Computed values

According to r2SCAN, Y3Si6N11 in P4bm has a root mean square atomic displacement (Y, ∥ c, 298 K) of 0.074 Å, an rms displacement of Y perpendicular to c at 298 K of 0.066 Å, a root mean square atomic displacement (Si, ∥ c, 298 K) of 0.053 Å, an rms displacement of Si perpendicular to c at 298 K of 0.055 Å, a root mean square atomic displacement (N, ∥ c, 298 K) of 0.066 Å and an rms displacement of N perpendicular to c at 298 K of 0.074 Å.
At the r2SCAN level, Na2PtTeO6 in P-31c (at 600 K) shows a κ_L ∥ a (within one 100 nm grain) of 4.6 W/(m·K), a b-axis lattice thermal conductivity of a single 100 nm grain of 4.6 W/(m·K) and a lattice thermal conductivity along the c axis within a single 100 nm grain of 1.1 W/(m·K).